Within DFT-PBEsol, Gd2Co2Pb5Si in Amm2 is found to have a ΔEf of -0.1 eV atom⁻¹. Within hybrid DFT (HSE06), a silicon dopant on an antimony site (SiSb) (site 3 of 4) in orthorhombic In5Al2Sb7 in #44 (1 of 14 replaced) is found to have a computed max. energy gap near EF of 0.658 eV and a computed energy gap between occupied and unoccupied states of 0.000 eV. rhombohedral Sr8RuIrO12 in #148 was studied in DFT (r2SCAN), where its volumetric mass density equals 6.008 g/cc, its average distance from each atom to its closest neighbor equals 2.232 Å, its lattice parameter a equals 9.753 Å, its unit-cell edge length c equals 11.94 Å, its average distance from Ir to its 6 nearest neighbors equals 2.116 Å and its average distance from Ru to its 6 nearest neighbors equals 1.999 Å. Within DFT (r2SCAN), the (001) surface of MnGaGe in I4/mmm (11.5 Å film) (remark: doubtful) is found to have a spin polarization near the Fermi level of -14.21 %.